Simulation summary

At the DFT (LDA) level, MoAs (space group P-6m2, #187) shows a density of states within about 0.2 eV of the Fermi level of 0.445 states/eV per atom and a mean Fermi velocity of 5.595 10⁵ m/s.
According to DFT-r2SCAN, HfTa3C2N2 (space group P3m1) has an energy of formation of -0.78 eV/atom.
According to DFT-PBEsol, PtCu3 (space group Pm-3m) (at 3 GPa) has a volume of 12.2 Å³/atom.
At the DFT-PBEsol level, IrY2Si (space group Amm2, #38) (-1% uniaxial strain along [001]) shows a density of states within about 0.2 eV of the Fermi level of 0.680 states/eV per atom, a mean Fermi velocity of 3.203 10⁵ m/s, an energy relative to the unstrained cell of 0.533 meV/atom and a uniaxial stress, positive in tension of -0.764 GPa.
According to DFT (LDA), ordered BaZr0.5Ti0.5N2 (space group P4mm, #99) has a calculated smallest direct gap of 0.667 eV.
According to rev-vdW-DF2, SnIn4 (space group C2/m, #12) (+1.5% biaxial strain in the (001) plane) (remark: doubtful) has an energy relative to the unstrained cell of 2.749 meV/atom.
At the HSE06+D3(BJ) level, NbSnPtS6 (space group P3m1) shows a calculated band gap of 0.00 eV.
According to DFT-r2SCAN, ordered InP0.25As0.25Sb0.5 (space group Pmm2, #25) (-0.5% biaxial strain in the (001) plane) (remark: without LO-TO splitting) has a top optical phonon of 286 cm-1.
According to r²SCAN-L, Mo3Ti5 (space group Im-3m, #229) has a calculated band gap of 0.00 eV. In experiments on Ti0.625Mo0.375 (alloy, bcc, Im-3m), the band gap is 0 eV (a metal, no gap).
According to DFT-PBEsol, AlTa2ZrC2 (space group P63/mmc, #194) has an elastic constant C33 of 350.6 GPa, an elastic constant C44 of 167.5 GPa, a Poisson's ratio (Hill average) of 0.221, a longitudinal speed of sound in a polycrystal of 6.262 km/s, a transverse speed of sound in a polycrystal of 3.746 km/s and an elastic Debye temperature of 515.7 K.
At the DFT-PBEsol level, beta-BeO (+4.5% uniaxial strain along [100]) shows a lowest optical phonon at the zone centre (negative if imaginary) of 195.7 cm⁻¹, a mean electronic relative permittivity of 3.059 and a long-wavelength refractive index (mean over directions) of 1.749. When unstrained BeO (P63mc) is measured, the electronic permittivity is 2.95 (square of refractive index). When unstrained BeO (hexagonal, P63mc) is measured, the refractive index is 1.72 (at 589 nm).
At the DFT-HSE06 level, ordered Hf0.5Ti0.5NiSi4 (space group P2/m, #10) shows an energy of formation of -0.35 eV/atom.
According to DFT-PBEsol, PtAgCu2 (space group P2/m) has a Poisson's ratio (Hill average) of 0.355, a longitudinal speed of sound in a polycrystal of 4.452 km/s, a transverse speed of sound in a polycrystal of 2.110 km/s and an elastic Debye temperature of 294.9 K.
According to vdW-DF-C09, PNO (space group Cc, #9) (+1.5% biaxial strain in the (001) plane) has a calculated smallest direct gap of 5.444 eV.
At the DFT-r2SCAN level, Mg5Cd2Se7 (space group R3m, #160) shows a volume of 27.0 Å³/atom.
According to DFT-PBEsol, Mn4ZnS2Te3 (space group R3m, #160) has a volume of 25.5 Å³/atom.